| crystal | case | functional | remark | P 2p3/2 BE (vs. E_vac of the adsorbate-free surface, one-point calibration to experiment) [eV] | P 2p3/2 relative binding energy (substrate line set to zero) [eV] |
|---|---|---|---|---|---|
| bare InP(110) surface | surface P atom (bonded to 3 In, and to Si of the adsorbate; 0.3 Å below the adsorbate-free surface's top heavy atom) beside the adsorbed product of the step Si2Cl6 → SiCl3* + SiCl3* (SiCl3 = trichlorosilyl), coverage 0.68 per nm² | HSE06 ΔSCF on r²SCAN+rVV10 geometries | its lab check passed, but had no case like this; the product may have lower forms | 134.21 | 0.87 |